DFT (PBEsol) run on ScZr2NbC4 (P-1) finished: N(E) within ~0.4 eV of EF = 0.173 states/eV per atom, highest zone-center phonon frequency of the computed cell = 705.4 cm-1, energy relative to the P2/m ordering = -3.014 meV per atom
HSE06 hybrid DFT run on SrMg6Zn4 (P-6m2, #187) finished: N(E) within ~0.4 eV of EF = 0.335 states/eV per atom
DFT (PBEsol) run on vanadium dioxide (I41/a, #88), lattice fixed to that of NbO2 finished: N(E) within ~0.4 eV of EF = 0.572 states/eV per atom, spin polarization near the Fermi level = 96.44 %, highest zone-center phonon frequency of the computed cell = 666.8 cm-1
DFT (PBEsol) run on RhSn4 (P3121), at 1.5 GPa finished: N(E) within ~0.4 eV of EF = 0.329 states/eV per atom
AM05 run on ordered In2.5Al0.5N2P (P3m1, #156), uniaxial strain ∥ [11-20]: +2%, transverse dimensions constant finished: N(E) within ~0.4 eV of EF = 0.090 states/eV per atom
BEEF-vdW run on LiMnAsO (Pmma, #51) finished: N(E) within ~0.4 eV of EF = 0.139 states/eV per atom, maximum spin magnetic moment on a single atom = 2.857 μ_B
DFT (PBEsol) run on SrFeN2 (Cmce), +2.25% biaxial strain in the (100) plane finished: N(E) within ~0.4 eV of EF = 0.620 states/eV per atom, energy relative to the unstrained structure = 8.316 meV per atom, mean biaxial stress (tension positive) = 4.361 GPa
DFT (PBEsol) run on Cu7S5SeTe (R3m, #160), external pressure of 3 GPa finished: N(E) within ~0.4 eV of EF = 0.698 states/eV per atom
DFT-LDA run on ordered TiPtS1.5Se2.5 (Pm, #6) finished: N(E) within ~0.4 eV of EF = 0.312 states/eV per atom
DFT (PBEsol) run on Mo2Ru7Co3 (Pm), +6.75% shear strain between [100] and [010] finished: N(E) within ~0.4 eV of EF = 0.938 states/eV per atom, spin polarization near the Fermi level = -0.50 %, maximum spin magnetic moment on a single atom = 0.524 μ_B, energy relative to the unstrained structure = 30.07 meV per atom, shear stress = 10.88 GPa
DFT (PBEsol) run on MgSc5Cu3Ni3 (Imm2, #44) finished: N(E) within ~0.4 eV of EF = 0.658 states/eV per atom
DFT (PBEsol) run on NbV2W9 (Immm, #71), +5.4% [010]/[001] shear strain finished: N(E) within ~0.4 eV of EF = 0.452 states/eV per atom, energy relative to the unstrained structure = 16.41 meV per atom, shear stress = 6.323 GPa
r2SCAN+rVV10 run on VSn2PtSe8 (P3m1, #156), uniaxial strain ∥ [0001]: +1.6%, transverse dimensions constant finished: N(E) within ~0.4 eV of EF = 0.280 states/eV per atom, spin polarization near the Fermi level = 68.29 %, maximum spin magnetic moment on a single atom = 1.678 μ_B
DFT (PBEsol) run on Pb7Si2C3 (Cm, #8) finished: N(E) within ~0.4 eV of EF = 0.325 states/eV per atom
MS-PBEl run on Ti5Ni3Pd3Al (Imm2, #44), external pressure of 3 GPa finished: N(E) within ~0.4 eV of EF = 1.023 states/eV per atom
DFT (PBEsol) run on Mg3HfIr8 (P3m1, #156) finished: N(E) within ~0.4 eV of EF = 0.632 states/eV per atom
DFT (PBEsol) run on Zr2Ti3Si4 (P21/c) finished: N(E) within ~0.4 eV of EF = 0.619 states/eV per atom
mBEEF run on Zr2Si (Pnma), -1.2% biaxial strain in the (001) plane finished: N(E) within ~0.4 eV of EF = 0.957 states/eV per atom
DFT (PBEsol) run on Ca2HfBiO6 (P21/c) finished: N(E) within ~0.4 eV of EF = 0.221 states/eV per atom
r2SCAN+D3(BJ) run on Ti2SnPtSe8 (P2/m) finished: N(E) within ~0.4 eV of EF = 0.259 states/eV per atom
SCAN+rVV10 run on Ti2Cr2CN3 (Cmm2, #35), uniaxial strain ε = +1.5% along [001] finished: N(E) within ~0.4 eV of EF = 0.267 states/eV per atom, maximum spin magnetic moment on a single atom = 2.520 μ_B
r2SCAN+D3(BJ) run on Ta4Te7S (Pm), +1.5% biaxial strain in the (001) plane finished: N(E) within ~0.4 eV of EF = 0.506 states/eV per atom, energy relative to the unstrained structure = 5.269 meV per atom, mean biaxial stress (tension positive) = 2.110 GPa
r2SCAN meta-GGA run on Ga7N5P2 (I-4m2, #119) finished: N(E) within ~0.4 eV of EF = 0.063 states/eV per atom
optB88-vdW run on Pd3CuSn2Sb6 (R-3, #148) finished: N(E) within ~0.4 eV of EF = 0.486 states/eV per atom
HISS run on TiNbCo2Cu (Pmc21, #26) finished: N(E) within ~0.4 eV of EF = 0.409 states/eV per atom
r2SCAN meta-GGA run on Ni8GaGe2 (Immm, #71) finished: N(E) within ~0.4 eV of EF = 0.728 states/eV per atom, Hill-averaged shear modulus GH = 72.67 GPa, E_VRH = 193.3 GPa, Hill-averaged Poisson ratio = 0.330, isotropic aggregate VP = 5.666 km/s, polycrystalline shear wave velocity = 2.853 km/s
WC run on ScPdGa (Pnma, #62) finished: N(E) within ~0.4 eV of EF = 0.541 states/eV per atom
rMGGAC run on VSn3Se8 (P-3m1), -2.25% biaxial strain in the (0001) plane finished: N(E) within ~0.4 eV of EF = 0.273 states/eV per atom, spin polarization near the Fermi level = 75.24 %, maximum spin magnetic moment on a single atom = 1.549 μ_B
vdW-DF2 run on Ag3Rh3Ir6Al4 (Cm, #8), external pressure of 6 GPa finished: N(E) within ~0.4 eV of EF = 0.836 states/eV per atom
r2SCAN+SOC run on ScPd2Sb (Fm-3m, #225) finished: N(E) within ~0.4 eV of EF = 0.317 states/eV per atom
r2SCAN meta-GGA run on MgNi2O5 (Cmcm, #63), NM calculation finished: N(E) within ~0.4 eV of EF = 0.663 states/eV per atom, relative energy E_rel (FM-initialized state taken as zero) = 359.0 meV per Ni atom
LDA (VWN) run on PtNi (R-3m, #166), NM calculation finished: N(E) within ~0.4 eV of EF = 1.962 states/eV per atom